Computed values

Within LDA, Cd3HgSeS2Te (#8) is found to have a mixing enthalpy with respect to Cm Cd3HgSe3Te and Cm Cd3HgS3Te of -0.106 meV atom⁻¹.